DFT results

SevenNet-l3i5+D3(BJ) (machine-learned potential) gives a neutral F interstitial defect in SnSSe (P3m1, trigonal) (24-atom cell, from the pure elements) a formation energy of -1.95 eV.

PBEsol gives AlGa2InO6 (Cm, monoclinic) a hole mass (harmonic mean over directions) of 2.842 m_e.

LDA predicts that a neutral Si vacancy (site 9 of 11) in Ge3Si11 (R3m) (42-atom cell, Si-rich) has a formation energy of 2.78 eV.

PET-OMat-S+D3(BJ) (machine-learned potential) gives GaIn2Se2S (Cm, monoclinic) a formation energy of -0.53 eV/atom.